[r2SCANh] LaS₂ in P2₁/c, #14, in the LaSe₂ lattice: computed smallest direct gap = 2.328 eV
[DFT (r2SCAN)] Ga2S3 in I41md: lattice constant a = 6.778 Å, lattice constant c = 10.64 Å, density = 3.201 g/cm³; vs observed: Ga2S3 (β): density 3.63 g/cm³ (300 K)
[evGW@r2SCAN] LT-TiPtGe, +0.75% [110] uniaxial strain: computed band gap = 1.38 eV
[HSE06+D3(BJ)] Hg₂Te₂Se₃S in Cm, #8, +1.5% biaxial (001) strain at constant perpendicular cell length: lowest optical phonon at the zone centre (negative if imaginary) = -78.73 cm⁻¹
[LDA+U] LaGdCo₆B₄ in P6/mmm, #191: density of states within about 0.4 eV of the Fermi level = 0.588 states/eV per atom, spin polarisation near the Fermi level = 2.68 %, largest spin moment on one atom = 6.904 μB, energy of mixing from GdCo3B2 and LaCo3B2 in the P6/mmm structure = 7.026 meV/atom
[rVV10] GeSb₂S₂Te₂ in R3m, #160 (remark: without LO-TO splitting): highest zone-center phonon = 232 cm⁻¹
[PET-OMAD-S (machine-learned potential)] TiSi₃C₄ in P3m1, #156: formation energy = -0.16 eV per atom
[DFT-PBEsol] Ta₃NbN₄O₄ in P1, #1: mean electronic relative permittivity = 9.325, long-wavelength refractive index (mean over directions) = 3.054
[MACE-MPA-0 (machine-learned potential)] cubic BaSnO₃ in Pm3̄m, #221: formation energy = -2.33 eV per atom
[DFT-PBEsol] Na4GaICl4 in C2/m: formation energy = -1.50 eV per atom
[DFT-PBEsol] Hf₂SnSiO₈ in Cmm2, #35: transverse speed of sound in a polycrystal = 3.833 km/s, elastic Debye temperature = 570.2 K
[evGW0@PBEsol] HfSn₂S₅Se in Cm, #8, -4.5% strain along [001], no Poisson relaxation: computed band gap = 1.49 eV
[hybrid DFT (HSE06)] GaSi₃C₃N in Pm, #6: computed band gap = 3.62 eV
[DFT (r2SCAN)] Y2Rh2Sb in Immm: formation energy = -1.00 eV per atom
[hybrid DFT (HSE06)] Na₂ZnGeCl₆ in R3, #146: formation energy = -1.37 eV per atom
[HISS] MgCd3S2Se2 in R3m, at 3 GPa: computed band gap = 2.30 eV